Calculated properties

formula; symmetry; case; method; result
orthorhombic SiONH; #46; -; DFT-PBE; "volumetric mass density 2.05 g/cc; energy relative to competing phases 25 meV per atom; crystal binding energy relative to isolated atoms 5.26 eV per atom"
MgIO4(IO3); P1; -; DFT (r2SCAN); "volumetric mass density 4.66 g/cc; crystal binding energy relative to isolated atoms 3.17 eV per atom"
Heusler InPd2Sc; -; -; DFT (r2SCAN); "volumetric mass density 8.88 g/cc; crystal binding energy relative to isolated atoms 4.54 eV per atom; electronic DOS g(E_F) 0.48 per eV per atom"
Cs2Mn4SnAs2; I4/mmm; -; r2SCAN+rVV10; "volumetric mass density 5.35 g/cc; energy relative to competing phases 59 meV per atom; crystal binding energy relative to isolated atoms 3.20 eV per atom"
orthorhombic CuYS2; #62; -; DFT (r2SCAN); "volumetric mass density 4.34 g/cc; crystal binding energy relative to isolated atoms 5.08 eV per atom"
monoclinic Pd2Mn3F10; #14; -; r2SCAN+U; "volumetric mass density 4.65 g/cc; energy relative to competing phases 20 meV per atom"
tetragonal TiHoSi; #129; -; DFT-PBE; "volumetric mass density 6.55 g/cc; energy relative to competing phases -2 meV per atom; electronic DOS g(E_F) 0.90 per eV per atom"
monoclinic LiOH·3H2O; #11; -; r2SCAN+D4; "volumetric mass density 1.64 g/cc; energy relative to competing phases 10 meV per atom"
orthorhombic Sn2Ga4Mn6Li; #38; -; DFT (r2SCAN); "volumetric mass density 6.63 g/cc; energy relative to competing phases 48 meV per atom; crystal binding energy relative to isolated atoms 3.15 eV per atom; electronic DOS g(E_F) 0.33 per eV per atom"
tetragonal Ga2Mg2La; #139; -; DFT (r2SCAN); "volumetric mass density 4.74 g/cc; energy relative to competing phases -20 meV per atom; crystal binding energy relative to isolated atoms 3.13 eV per atom; electronic DOS g(E_F) 0.33 per eV per atom"
tetragonal Mn2ZnLiTe4; #82; -; DFT-PBE; "volumetric mass density 4.74 g/cc; energy relative to competing phases 90 meV per atom; crystal binding energy relative to isolated atoms 2.84 eV per atom; electronic DOS g(E_F) 0.41 per eV per atom"
monoclinic Ni2ErB2; #15; non-spin-polarized; DFT-PBE; "volumetric mass density 8.48 g/cc; electronic DOS g(E_F) 0.50 per eV per atom"
orthorhombic ordered Cs0.5Na0.5I; #33; -; DFT-PBE; "volumetric mass density 3.31 g/cc; energy relative to competing phases 36 meV per atom; crystal binding energy relative to isolated atoms 2.50 eV per atom"
trigonal Ge3Te2Se; #156; -; DFT-PBE; "volumetric mass density 5.74 g/cc; energy relative to competing phases 7 meV per atom; crystal binding energy relative to isolated atoms 3.24 eV per atom"
tetragonal TlMgKSb2; #119; -; HSEsol; volumetric mass density 5.31 g/cc
tetragonal Zn4MgLi3; #122; -; DFT (r2SCAN); "volumetric mass density 4.32 g/cc; crystal binding energy relative to isolated atoms 1.74 eV per atom; electronic DOS g(E_F) 0.27 per eV per atom"